formula; symmetry; functional; remark; ΔH_f [eV per atom]
Ru5Al; P-62m; HSE06; doubtful: it includes the strain energy of another functional's geometry; -0.05
AuCsO; Cmcm; r²SCAN; -; -0.92
CaMnAs; P4/nmm; r2SCAN+D3(BJ); doubtful; -0.87
ordered CeCoSi1.5Ge1.5; C2; r2SCAN+rVV10; -; -0.60
Zr2CO; P4/mmm; r2SCAN+rVV10; -; -1.97
Ag3BiS4; I-42m; BEEF-vdW; -; -0.08
MnFe3Co2Ni2; C222; PBEsol; doubtful; 0.02
ZnAg5; P4/mmm; PET-OMAD-S (machine-learned potential); -; -0.03
MgAl2Se4; Fd-3m; HSE06; -; -1.10
ordered Ba0.5Sr0.25Ca0.25O; P2/m; revTPSS; doubtful: it includes the strain energy of another functional's geometry; -2.67
SnAl2ZnN4; Pm; LDA; -; -0.90
Ni4PdW; F-43m; r2SCAN+rVV10; doubtful: it includes the strain energy of another functional's geometry; -0.04
ScBiSb2S6; R3m; LDA; -; -0.91
GaAuNi2; P4/mmm; RPA@r2SCAN; -; -0.23
CsK2Au3; P4/mmm; PBEsol; -; -0.13
ordered Ga0.5In0.5As0.5Sb0.5; P3m1; LDA; -; -0.16
LiCuInGaTe4; I-4; HSE06; -; -0.58
Na6OS2; P-3m1; r²SCAN; -; -1.24
PbTi3; Cmcm; LDA; doubtful: it includes the strain energy of another functional's geometry; -0.14
TaMo2; Cmmm; LDA; doubtful: it includes the strain energy of another functional's geometry; -0.13
SnHfTe4; I-4; LDA; doubtful: it includes the strain energy of another functional's geometry; -0.13
Al2Ag3La; Cmmm; LAK; doubtful: it includes the strain energy of another functional's geometry; -0.25
LaSeCl; Pnma; optB88-vdW; -; -2.57
Ca3As2P; P-62m; rVV10; doubtful: it includes the strain energy of another functional's geometry; -1.11